Computed values

Q: What does B3LYP-D4/C-PCM give for the second intermediate in the aqueous oxidation of the Ga-P bond of Ga(OH)2(H2O)-PH2 (a cluster model of GaP) by Cl2 (3 further explicit waters, etchant at 1 mol/L, multistep oxidation; at this point: with the bond whole and no new group other than water on the metal after the oxidant has split)?
A: The internuclear distance of the scissile Ga–P bond to the leaving group is 2.430 Å.

Q: What does B3LYP-D4/C-PCM give for TS3 for Ga–P cleavage by HBr in the GaP cluster model GaCl2(H2O)-PH2 in aqueous solution (3 further explicit waters, etchant at 1 mol/L, its parts already together, a path on which the metal first binds the new group; at this point: Ga-P breaks)?
A: The internuclear distance of the scissile Ga–P bond to the leaving group is 3.059 Å and the magnitude of the unstable-mode frequency is 73 cm⁻¹.